Computed values

In experiments on bulk TiO2 (rutile, P42/mnm), the smallest direct gap is 3.2 eV. DFT-PBEsol predicts that the (001) surface of rutile TiO2 (P42/mnm) (7.4 Å film) has a computed E_g (direct) of 1.630 eV. hybrid DFT (HSE06) gives the (10-10) surface of CsKNaP (P-3m1) (13.5 Å film) (remark: doubtful: the result may have an error that comes from the set-up or the analysis) a computed E_g (direct) of 0.352 eV. hybrid DFT (HSE06) predicts that a (100) slab of indium tantalate (Cmmm, no. 65) (10.1 Å film) has a computed E_g (direct) of 1.234 eV. DFT-PBEsol predicts that CsRbPdSe₂ (Imm2, no. 44) has a computed E_g (direct) of 1.350 eV. hybrid DFT (HSE06) predicts that a (010) slab of CaAg₂ZnF₈ (C2/m, no. 12) (6.9 Å film) has a computed E_g (direct) of 0.299 eV. DFT (LDA) gives the (001) surface of RbK2H2F (I4/mmm) (8.4 Å film) a computed E_g (direct) of 3.361 eV. HISS gives a 2D form of RhPCl₂ (P3m1, no. 156) (2 layers) a computed E_g (direct) of 3.458 eV. DFT-PBEsol gives a (112̄0) slab of rhombohedral strontium uranate (3.9 Å film) a computed E_g (direct) of 2.244 eV. HISS+SOC predicts that the (100) surface of Cd3S2Te (Imm2) (4.3 Å film) has a computed E_g (direct) of 3.312 eV. GW (G₀W₀@r2SCAN) gives a (100) slab of YWN₃ (Ama2, no. 40) (5.6 Å film) a computed E_g (direct) of 3.359 eV. DFT-PBEsol predicts that a (100) slab of CaPb₄S₅ (Immm, no. 71) (8.3 Å film) has a computed E_g (direct) of 1.595 eV. hybrid DFT (HSE06) gives a (100) slab of BaCdBiF (P4/nmm, no. 129) (4.6 Å film) a computed E_g (direct) of 0.808 eV.